Formula; Space group; Case; Functional; Result
tetragonal RhPtPd₆; P4/mmm; Co dopant on a Pd site (Co_Pd) (next to 8 Pd, 2 Pt and 2 Rh), 1-in-24 replacement; PBEsol; "N(E) within ~0.4 eV of EF 1.572 states/eV per atom; spin polarisation in the vicinity of the Fermi level -8.09 %; maximum site-projected spin moment 2.202 Bohr magnetons"
MgLa2Rh3Ge4; P-4m2; neutral Rh vacancy (5-fold site), 30-atom cell; r2SCAN; N(E) within ~0.4 eV of EF 0.577 states/eV per atom
trigonal PdNiAuIn₂; P3m1; -; HISS; N(E) within ~0.4 eV of EF 0.322 states/eV per atom
Pd5Cu2Sb; Fmmm; Pb substituting for Sb, 1 in 4; PBEsol; N(E) within ~0.4 eV of EF 0.544 states/eV per atom
triclinic Sn₂S₃Te; P1; -; HISS; N(E) within ~0.4 eV of EF 0.084 states/eV per atom
orthorhombic CaCu₃O₄; Cmmm; -; r2SCAN; "N(E) within ~0.4 eV of EF 0.053 states/eV per atom; spin polarisation in the vicinity of the Fermi level 39.92 %; maximum site-projected spin moment 0.528 Bohr magnetons"
tetragonal Zr₂MoGe₂; P4/mbm; -; HISS; N(E) within ~0.4 eV of EF 0.241 states/eV per atom
TiNb5; C2/m; Hf substituting for Ti, 1 in 4; r2SCAN; N(E) within ~0.4 eV of EF 1.385 states/eV per atom